Li3NdTe3 (space group R-3, No. 148); r²SCAN+rVV10; bulk modulus: 29 GPa